Computed values

## cyclic CH(SiI3)CHCHCHCH adsorbed on the Si-terminated HfSi(210) surface (lattice parameters b < c < a)
RPBE//rev-vdW-DF2 results
remark: the same calculation in rev-vdW-DF2 missed its lab check
adsorption energy (negative if bound): -0.62 eV
formation energy (against HI(g), SiH4(g), CH4(g) and H2(g)): 4.25 eV

## Pd(C2O4)2²⁻ (aq), square planar, singlet, ligand bound by 4 carboxyl O; ligand, in any protonation state: oxalate
ωB97M-V/SMD//B3LYP-D4 with no outer waters results
intrinsic atomic orbital charge on Pd: 0.97 e
mean intrinsic atomic orbital charge per oxalate ligand: -1.49 e

## hexagonal La2O3(0001) hydroxylated to 10.0 OH groups per nm², band of the bend of OH bonded to three La (mixed with the bend of OH bonded to Hf and La; the 2nd highest in wavenumber of 4 such; one mode per cell) at the reacting site after the step O-H* + O-HfCl3* → (O)2HfCl2* + HCl (earlier: HfCl4 binds at O-H and loses Cl as HCl), 1.2 nm² cell
r2SCAN+rVV10 results
remark: one of several forms of this termination; the product may have lower forms
share of the named motion in the band: 60 %

## Ca2Pt2Cd (Immm)
r2SCAN with spin–orbit coupling + Boltzmann transport results
remark: the same calculation in r2SCAN missed its lab check
phonon-limited resistivity at 373 K (along a): 12.1 μΩ cm
phonon-limited resistivity at 373 K (along b): 17.6 μΩ cm
phonon-limited resistivity at 373 K (along c): 19.0 μΩ cm
phonon-limited resistivity at 373 K (averaged over directions): 15.6 μΩ cm

## SnSSe(S-Sn-Se)/ZrSe2 on sliding AbC AcB → AbC BaC, SnSSe on top and its atoms listed from the bottom, sites lettered from the bottom, anions in capitals, strained to a common lattice
optB86b-vdW results
remark: not checked against measurements; rough, as the gap is nearly or fully closed; sensitive to the choice of valence shells
interlayer binding energy (in AbC AcB stacking): 21.18 meV/Å²
sliding barrier (out of AbC AcB stacking): 21.73 meV per unit cell
sliding barrier per area (out of AbC AcB stacking): 1.778 meV/Å²
sliding barrier (out of AbC BaC stacking): 10.82 meV per unit cell
peak interlayer shear stress (out of AbC AcB stacking): 387 MPa

## amorphous 3:2:1 indium-gallium-zinc oxide, O atom (neighbours Ga at 1.80 Å (which has 4 O), In at 2.15 Å (6 O), In at 2.22 Å (6 O); 2.6 Å from the defect) at an O vacancy (charge 0; the missing O was bonded to 1 In, 2 Ga and 1 Zn; nearest metals Ga at 1.8 Å, In at 1.8 Å, Zn at 2.5 Å, Ga at 2.5 Å and Ga at 3.5 Å)
r2SCAN with half a core hole results
remark: such values missed their lab check; a learned potential made the glass
shift of the onset of the O K-edge absorption (relative to the same atom without the defect): 0.24 eV
shift of the centroid of the O K-edge absorption (relative to the same atom without the defect): 0.00 eV

## aluminum nitride, H_i-Be_Al complex, charge -1, spin 1/2, about Cs symmetry, nucleus: H with 3 Al at 1.94 to 2.05 Å and 3 N at 2.01 to 2.14 Å, part of the defect and with the most spin
HSE06 results
remark: this charge is never the stable one
isotropic ¹H hyperfine coupling a: 1105 MHz
axial ¹H hyperfine coupling b (A∥ = a + 2b): 1.81 MHz
net spin on the atom (in its Voronoi cell): 0.528 electrons
net s spin on the atom (in its PAW sphere): 0.289 electrons
net p spin on the atom (in its PAW sphere): 0.003 electrons

## rutile SnO2 (P42/mnm), Os on Sn's site, charge +3, spin 1/2, about D2h symmetry
r2SCAN on HSE06 geometries results
net spin on all the O atoms: 0.32 electrons
net spin on all the Os atoms: 0.63 electrons
net spin on all the Sn atoms: 0.06 electrons